We ran r2SCAN+rVV10 on a free-standing (101) film of 7 cation layers cut from polar orthorhombic (Pca21) ZrO2 (polar axis c, bare) (remark: the same calculation in HSE06 missed its lab check; it may have no barrier to the lower form; only metastable; the k-mesh can miss a band edge) and found that its ionisation energy I from bulk Ev at the surface with positive bound charge is 6.07 eV and its depth of the bulk valence band maximum below the vacuum level of the negative polar face is 7.50 eV. When a polar o-phase (Pca21) Hf₀.₅Zr₀.₅O₂ (001) film with 6 layers of metal ions and vacuum on both sides (polar axis c, Hf and Zr in alternate planes, 1×2 cell, with 2 × (OH⁻ added on the positive face and H⁺ added on the negative face), doped with 2 N for O and 1 O vacancy per 53 Å² cell, dopants in the middle layers) is calculated with r2SCAN+rVV10 (remark: not checked against measurements; includes the doped film's leaving its phase; sensitive to the arrangement of H; the k-mesh can miss a band edge), the ionization energy (IE) of the surface toward which the polarization points is 5.73 eV, the E_vac − E_VBM at the negative polar surface is 6.60 eV, the electron affinity of the positive polar surface is 2.66 eV, the E_vac − E_CBM at the negative polar face is 3.52 eV and the calculated band-gap energy (counting any surface states) is 3.08 eV. We ran r2SCAN+rVV10 on a substrate-free HfO₂ film 6 cation layers thick, cut parallel to the (001) plane of the tetragonal P42/nmc crystal (indexed on a 3.6 × 3.6 × 5.2 Å cell, with 2 NH3 taken up on each face per 25 Å² cell) (remark: not checked against measurements; it may have no barrier to the lower form; sensitive to the arrangement of H; only metastable; the k-mesh can miss a band edge) and found that its IP (average of both sides) is 4.33 eV.